First-principles data

Ca2YbTaO6 in Pc; r2SCAN meta-GGA; net magnetic moment μ 0.10 μB/atom
Cm2AsS in R-3m; r2SCAN meta-GGA; size of the spin moment μS per curium atom with spin-orbit interaction included 6.58 μB
Sc3Ni2Cu2 in C2/m; r2SCAN meta-GGA (remark: metallic, and in good metals electrons carry most of the heat); K/G 3.87; compressional wave velocity 4.95 km s⁻¹; transverse speed of sound 2.17 km s⁻¹; average sound velocity 2.45 km s⁻¹; Debye temperature θD 290 K; minimum phonon thermal conductivity 0.82 W/(m K)
Hf2MnIr in P4/mmm; r2SCAN meta-GGA; average imaginary part of the interband relative permittivity (800–2500 nm) 34
YRu2 in Fd-3m; r2SCAN meta-GGA; unscreened intraband plasma energy 4.02 eV; energy of the lowest-lying plasmon 10.25 eV; −ε′/ε″ (633 nm) 0.58; solar energy absorption of an opaque layer 30 %; visible light transmittance of a 10 nm film 11 %; average imaginary part of the interband relative permittivity (800–2500 nm) 59
LiFeF6 in P42nm; r2SCAN+U (remark: elastically unstable); elastic modulus c11 26.1 GPa; elastic modulus c12 40.3 GPa; elastic modulus c13 17.0 GPa; elastic modulus c33 52.6 GPa; elastic modulus c44 13.9 GPa; elastic modulus c66 16.3 GPa
BaPd3Pt2 in P6/mmm; r2SCAN meta-GGA; Pd–Pt nearest-neighbor distance 2.68 angstrom; Ba–Pt nearest-neighbor distance 3.25 angstrom
C4H7ON in P-1; HSE06 hybrid DFT; calculated Eg^dir 6.44 eV; calculated band gap with SOC 6.40 eV
C21H17ClFN3O2 in P1; HSE06 hybrid DFT; calculated band gap Eg 4.41 eV
La4PdTe3 in P2/c; r2SCAN+rVV10; electronic density of states at the Fermi level N(EF) 0.59 per eV per atom
Ba4GdPd3O12 in C2/m; r2SCAN meta-GGA; ρ × λ (worst axis) 143 ×10⁻¹⁶ Ω m²; charge-current spin polarization Pj 98 %
NbIrCuIn in F-43m; r2SCAN meta-GGA; Ir–In nearest-neighbor distance 2.75 angstrom; Nb–Cu nearest-neighbor distance 2.75 angstrom; Nb–Ir nearest-neighbor distance 2.75 angstrom